DFT results

When the aqueous cleavage of the Si-Si bond of Si(SiH3)2F-SiH3 (a cluster model of silicon) by HF2⁻ (3 further explicit waters, etchant at 1 mol/L, an alternative to the lowest path found, associative path) is calculated with ωB97M-V/SMD//B3LYP-D4 (remark: this method missed its lab check; rough, as a constrained structure stands in for a saddle), the Gibbs energy barrier at 25 °C (largest rise from the reactants or any minimum reached first) is 73.2 kJ/mol.
We ran r2SCAN+rVV10//PBE0-D3(BJ) on the gas-phase reaction Al(C2H5)3 → Al(C2H5)2 + C2H5 (remark: not checked against measurements) and found that its reaction enthalpy at 298 K is 290.9 kJ/mol.
We ran PBEsol on HSE06 geometries on Fe at an interstitial site in α-alumina (charge +3, spin 1/2, about Ci symmetry, nucleus: Al with 6 O at 1.80 to 1.97 Å and 1 Fe at 2.27 Å, 2.27 Å from the atom with the most spin, mean of 2 alike) and found that its quadrupole coupling eQVzz/h of ²⁷Al is -2.15 MHz and its net spin on the atom (in its Voronoi cell) is -0.002 electrons.
When Pd5Cu5B2 (F-43m) (r2SCAN structure) is calculated with r2SCAN + Boltzmann transport with a constant relaxation time (remark: this method missed its lab check on Hall coefficients for a constant mean free path; may not be converged), the ordinary weak-field Hall coefficient at 295 K (negative if electron-like) is -3.98 ×10⁻¹⁰ m³/C.